DFT results

Formula; Space group; Method; Remark; Result
RuScGe(11-21) surface; P-62m; RPBE; on the ScGe side of (11−21), nearest to Ge and Ru; "barrier to splitting gaseous N2 in RPBE 1.02 eV; barrier to splitting adsorbed N2 in RPBE 1.38 eV; transition-state energy for splitting N2 in RPBE 1.02 eV"
Rh2SrB2(111) surface; Fddd; RPBE; on (111), nearest to B; "barrier to splitting gaseous N2 in RPBE 1.67 eV; barrier to splitting adsorbed N2 in RPBE 1.79 eV; transition-state energy for splitting N2 in RPBE 1.67 eV; energy of N2's fragments side by side in RPBE -0.66 eV"
SnCoLu(101) surface; Pnma; RPBE; on (101), nearest to Co; "barrier to splitting gaseous N2 in RPBE 0.72 eV; barrier to splitting adsorbed N2 in RPBE 1.74 eV; transition-state energy for splitting N2 in RPBE 0.72 eV; energy of N2's fragments side by side in RPBE -0.38 eV"
NiNp2C2(110) surface; I4/mmm; RPBE; on (110), nearest to C and Ni; "barrier to splitting gaseous N2 in RPBE 1.21 eV; transition-state energy for splitting N2 in RPBE 1.21 eV"